First-principles data

Q: What does r²SCAN give for the point defect Cr_C in Si₂CN₄ (Aea2, orthorhombic)?
A: The distance from the Cr atom to its nearest neighbour, N (charge -2) is 1.70 Å, the displacement of the Cr atom from the lattice site (charge -2) is 1.16 Å, the distance from the Cr atom to its nearest neighbour, N (charge -3) is 1.67 Å and the displacement of the Cr atom from the lattice site (charge -3) is 1.23 Å.